DFT results

HISS run on oxygen vacancy (V_O) close to the interface between amorphous Al2O3 and amorphous InGaZn4O7, 0.2 Å deep in the a-Al2O3 layer measured from interface 1, bonded to 1 Al, 1 Ga and 2 Zn (remark: one site in one model; a metastable level in HSE06; a nearby site is lower; a lower state of another sort isn't counted; not converged with the cell's size; the same calculation in HSE06 missed its lab check) finished: (+1/0) charge transition level above the VBM of amorphous InGaZn4O7 = 2.94 eV